## Ac1 Fe1 I1 O6 (P312)
r2SCAN shifted to the HSE06 gap results
long-wavelength refractive index: 2.51
optical dielectric constant: 6.31
birefringence in the long-wavelength limit: 0.592
birefringence Δn at 589 nm: 1.384
threshold energy for direct absorption of 1 per micrometer: 1.47 eV
calculated optical absorption onset relative to Eg: 0.31 eV

## Cl8 I1 Pa2 (C2/m)
r2SCAN+rVV10 shifted to the HSE06 gap results
long-wavelength refractive index: 2.19
optical dielectric constant: 4.79
refractive index n (λ = 589 nm): 1.85
birefringence in the long-wavelength limit: 0.791
birefringence Δn at 589 nm: 0.365
threshold energy for direct absorption of 1 per micrometer: 0.86 eV

## ordered Rb0.5Na0.5Li3SiO4 (C2/m)
r2SCAN shifted to the HSE06 gap results
long-wavelength refractive index: 1.59
optical dielectric constant: 2.54
refractive index n (λ = 589 nm): 1.61
birefringence in the long-wavelength limit: 0.012
birefringence Δn at 589 nm: 0.014
constringence: 67

## C19H15BrO3 (P-1)
r2SCAN+rVV10 shifted to the HSE06 gap results
long-wavelength refractive index: 1.88
optical dielectric constant: 3.52
refractive index n (λ = 589 nm): 1.99
birefringence in the long-wavelength limit: 0.477
birefringence Δn at 589 nm: 0.641
constringence: 8.4

## Fe1 Li1 Nd2 O6 (R-3)
r2SCAN+U shifted to the HSE06 gap results
long-wavelength refractive index: 2.49
optical dielectric constant: 6.21
refractive index n (λ = 589 nm): 2.73
birefringence in the long-wavelength limit: 0.027
birefringence Δn at 589 nm: 0.019
constringence: 6.3

## K3 Po1 Se3 Ta1 (R3m)
r2SCAN shifted to the HSE06 gap+SOC results
long-wavelength refractive index: 2.24
optical dielectric constant: 5.04
refractive index n (λ = 589 nm): 2.55
birefringence in the long-wavelength limit: 0.058
birefringence Δn at 589 nm: 0.183
threshold energy for direct absorption of 1 per micrometer: 2.22 eV

## ordered CrSeI0.5Br0.5 (Pmm2)
r2SCAN+rVV10 shifted to the HSE06 gap results
long-wavelength refractive index: 3.04
optical dielectric constant: 9.23
refractive index n (λ = 589 nm): 2.72
birefringence in the long-wavelength limit: 0.969
birefringence Δn at 589 nm: 1.338
threshold energy for direct absorption of 1 per micrometer: 1.05 eV

## F4 Li1 Tl3 (Pmn21)
r2SCAN shifted to the HSE06 gap results
long-wavelength refractive index: 1.94
optical dielectric constant: 3.77
refractive index n (λ = 589 nm): 2.02
birefringence in the long-wavelength limit: 0.012
birefringence Δn at 589 nm: 0.019
constringence: 17

## Mn4 O9 P2 (P21/c)
r2SCAN+U shifted to the HSE06 gap results
long-wavelength refractive index: 1.75
optical dielectric constant: 3.06
refractive index n (λ = 589 nm): 1.77
birefringence in the long-wavelength limit: 0.010
birefringence Δn at 589 nm: 0.010
constringence: 48

## C2H7NO2S (P21/c)
r2SCAN+rVV10 shifted to the HSE06 gap results
long-wavelength refractive index: 1.58
optical dielectric constant: 2.48
refractive index n (λ = 589 nm): 1.59
birefringence in the long-wavelength limit: 0.028
birefringence Δn at 589 nm: 0.029
constringence: 71

## Br4 K2 Pd1 (P4/mmm)
r2SCAN+rVV10 shifted to the HSE06 gap results
long-wavelength refractive index: 1.83
optical dielectric constant: 3.36
refractive index n (λ = 589 nm): 1.90
birefringence in the long-wavelength limit: 0.268
birefringence Δn at 589 nm: 0.332
threshold energy for direct absorption of 1 per micrometer: 3.48 eV

## Ag1 F4 Li1 (C2/m)
r2SCAN shifted to the HSE06 gap results
long-wavelength refractive index: 1.76
optical dielectric constant: 3.10
refractive index n (λ = 589 nm): 1.83
birefringence in the long-wavelength limit: 0.480
birefringence Δn at 589 nm: 0.555
constringence: 14

## AlSbI6 (C2/m)
r2SCAN+rVV10 shifted to the HSE06 gap results
long-wavelength refractive index: 2.26
optical dielectric constant: 5.12
refractive index n (λ = 589 nm): 2.45
birefringence in the long-wavelength limit: 0.106
birefringence Δn at 589 nm: 0.173
threshold energy for direct absorption of 1 per micrometer: 2.74 eV

## Br7 K3 Sn2 (I4/mmm)
r2SCAN+rVV10 shifted to the HSE06 gap results
long-wavelength refractive index: 2.25
optical dielectric constant: 5.05
refractive index n (λ = 589 nm): 2.42
birefringence in the long-wavelength limit: 0.319
birefringence Δn at 589 nm: 0.266
threshold energy for direct absorption of 1 per micrometer: 1.24 eV

## As2 Ba1 In2 (P21/m)
r2SCAN+rVV10 shifted to the HSE06 gap results
long-wavelength refractive index: 3.50
optical dielectric constant: 12.3
refractive index n (λ = 589 nm): 4.20
birefringence in the long-wavelength limit: 0.146
birefringence Δn at 589 nm: 0.402
threshold energy for direct absorption of 1 per micrometer: 1.10 eV

## Cr1 F8 In2 Sr1 (P-1)
r2SCAN+U shifted to the HSE06 gap results
long-wavelength refractive index: 1.66
optical dielectric constant: 2.75
refractive index n (λ = 589 nm): 1.69
birefringence in the long-wavelength limit: 0.151
birefringence Δn at 589 nm: 0.186
constringence: 24